DFT results

the reaction Mo(NH2)F6* → Mo(HF)(NH)F5* on Mo/N-terminated β-Mo2N(001)
functional: RPBE//rev-vdW-DF2
remark: only an estimate, as no saddle converged
activation barrier from the adsorbed reactant: 1.20 eV

HfO<sub>2</sub> (amorphous, 6.7 surface OH per nm²), Hf atom (bonded to 4 I, and to 2 O of the surface) of intact adsorbed HfI4, adsorption density 0.84 nm⁻²
functional: r2SCAN ΔSCF on r2SCAN+rVV10 geometries
remark: not checked against measurements; one small patch, and a learned potential made the glass; less sure for a transition metal in a compound
core-level Hf 4f7/2 binding-energy shift (relative to Hf bonded to 4 I in gaseous HfI4): -1.90 eV
initial-state part of the Hf 4f7/2 shift (relative to Hf bonded to 4 I in gaseous HfI4): -1.15 eV
final-state (screening) part of the Hf 4f7/2 shift (relative to Hf bonded to 4 I in gaseous HfI4): -0.75 eV

InGaZnO<sub>4</sub> (indium gallium zinc oxide) [P2/m], indium-site vacancy, with an ordered cation distribution, In sublattice site surrounded by 6 O at 2.19 Å on average, net spin moment 2 μB when the charge is -1 and 1 μB when it is -2
functional: HISS
remark: one charge is never the lowest (negative U)
mass-weighted displacement ΔQ between the charge states (-1/-2): 3.14 amu^½ Å
largest displacement of an atom between the charge states (-1/-2): 0.21 Å

Cr–Ga pair (neutral atoms, isolated), lowest-energy state found, with respect to the isolated atoms
functional: scalar-relativistic CCSD(T)
remark: not checked against measurements
interaction energy (0.25 Å apart): 7995.9 eV
interaction energy (0.3 Å apart): 5183.8 eV
interaction energy (0.35 Å apart): 3554.4 eV
interaction energy (0.4 Å apart): 2505.4 eV
interaction energy (0.45 Å apart): 1728.4 eV
interaction energy (0.5 Å apart): 1218.0 eV